Calculated properties

Task: estimate the B3LYP-D4/C-PCM result for aqueous Ge-Si scission with the HF/H3O⁺ pair as the etchant (GeH(OH)2-SiH3 cluster for SiGe) (microsolvated by 3 additional H2O, c(preassociated etchant) = 1 mol/L, associative path) (remark: this method missed its lab check; ωB97M-V's barriers for Ge and SiGe are far above those from measured etch rates).
Answer: G(top) − G(bottom) at 25 °C for the two points that set the ωB97M-V barrier 188.6 kJ mol⁻¹